Crystal	Theory	Nearest-neighbour Al_ads–Sc_surf distance [Å]	d_min(Al_ads-Al_surf) [Å]	Nearest-neighbour H_ads–Sc_surf distance [Å]	r(Al–H) within the adsorbate [Å]	r(Al–I) within the adsorbate [Å]
adsorbed AlHI on Al/Sc-terminated Al3Sc(111)	rev-vdW-DF2	2.68	2.69	2.05	1.68	2.49